We ran vdW-DF-C09 on the magnesium zinc selenide MgZnSe2 in P63mc and found that its calculated widest gap in the density of states around EF is 1.691 eV and its calculated ε(lowest unoccupied) − ε(highest occupied) is 1.691 eV.
We ran HSE06@PBE on a neutral lanthanum antisite on the yttrium site in lanthanum yttrium aluminum oxide LaYAl2O6 in R32 (40 atoms per supercell) and found that its calculated widest gap in the density of states around EF is 6.558 eV and its calculated ε(lowest unoccupied) − ε(highest occupied) is 6.558 eV.
We ran PBEsol on a neutral C vacancy in lonsdaleite (C) in P63/mmc (72-atom cell) (remark: doubtful: the moment doesn't fit the electron count, so bands are partly filled on this k-mesh) and found that its calculated widest gap in the density of states around EF is 1.337 eV and its calculated ε(lowest unoccupied) − ε(highest occupied) is 0.000 eV. Measurements on undoped C (diamond, Fd-3m) find a band gap of 5.4 eV (300 K).
When zinc replacing thallium in Tl2SiF6 in Fm-3m (sublattice concentration 1/8) is calculated with PBE, the calculated widest gap in the density of states around EF is 2.662 eV and the calculated ε(lowest unoccupied) − ε(highest occupied) is 0.821 eV.